Computed values

| compound | space group | system | theory | result | measured |
|---|---|---|---|---|---|
| Au2Cu2SnSb | I4mm, No. 107 | - | r2SCAN meta-GGA | lowest optical phonon at the zone centre (negative if imaginary) 10.70 cm⁻¹ | - |
| CsNbO3 (cesium niobate) | R3m, No. 160 | - | DFT (PBEsol) | lowest optical phonon at the zone centre (negative if imaginary) 154.3 cm⁻¹; mean electronic relative permittivity 4.972; long-wavelength refractive index (mean over directions) 2.230; birefringence (extraordinary less ordinary index) -0.189 | - |
| HfZr3Se6Te2 | P3m1, No. 156 | (0001) in-plane biaxial strain of +1.5% | r²SCAN+D3(BJ) | lowest optical phonon at the zone centre (negative if imaginary) 15.45 cm⁻¹ | - |
| hexagonal tungsten disilicide | - | [11-20] axis strained uniaxially by +1.6% | r2SCAN meta-GGA | lowest optical phonon at the zone centre (negative if imaginary) 156.6 cm⁻¹ | - |
| MgGaTlSe2Te2 | C2 | +1.5% shear strain between [001] and [010] | DFT (PBEsol) | lowest optical phonon at the zone centre (negative if imaginary) 47.26 cm⁻¹ | - |
| Bi2ScAlO6 | R3, No. 146 | (0001) in-plane biaxial strain of +0.75% | DFT (PBEsol) | lowest optical phonon at the zone centre (negative if imaginary) 75.12 cm⁻¹; mean electronic relative permittivity 6.236; long-wavelength refractive index (mean over directions) 2.497; birefringence (extraordinary less ordinary index) -0.075 | - |
| Sn2Ge2SSe3 | Pm, No. 6 | - | rVV10 | lowest optical phonon at the zone centre (negative if imaginary) 26.60 cm⁻¹ | - |
| SrIrZn2 | R3m, No. 160 | (0001) in-plane biaxial strain of -3% | SevenNet-l3i5 (machine-learned potential) | lowest optical phonon at the zone centre (negative if imaginary) 69.70 cm⁻¹ | - |
| NiGa | Cmcm, No. 63 | at the lattice parameters of NbGa | DFT (PBEsol) | lowest optical phonon at the zone centre (negative if imaginary) 21.19 cm⁻¹ | - |
| Mg2SiO4 (magnesium orthosilicate) | Cmc2_1, No. 36 | at p = 5 GPa | DFT (PBEsol) | lowest optical phonon at the zone centre (negative if imaginary) 103.0 cm⁻¹; mean electronic relative permittivity 3.298; long-wavelength refractive index (mean over directions) 1.816 | Mg2SiO4 (olivine) at ambient pressure: refractive index 1.651 (at 589 nm, mean index) |
| FeGe2 (iron digermanide) | I4/mcm, No. 140 | at p = 9 GPa | r2SCAN meta-GGA | lowest optical phonon at the zone centre (negative if imaginary) 150.6 cm⁻¹ | - |
| Pb3CdSnS5 | R3m, No. 160 | [0001] axis strained uniaxially by -1% | r2SCAN meta-GGA | lowest optical phonon at the zone centre (negative if imaginary) 25.11 cm⁻¹ | - |
| HfTiGe2O8 | Cm | - | r2SCAN meta-GGA | lowest optical phonon at the zone centre (negative if imaginary) 101.1 cm⁻¹ | - |
| Zr3MnO | Pm-3m, No. 221 | [110] axis strained uniaxially by -3% | r2SCAN meta-GGA | lowest optical phonon at the zone centre (negative if imaginary) 140.5 cm⁻¹ | - |
| LaY3 | P-6m2, No. 187 | - | HSE06 hybrid DFT | lowest optical phonon at the zone centre (negative if imaginary) 53.05 cm⁻¹ | - |
| InGa5B2N8 | R3m, No. 160 | - | MACE-MPA-0 (machine-learned potential) | lowest optical phonon at the zone centre (negative if imaginary) 47.34 cm⁻¹ | - |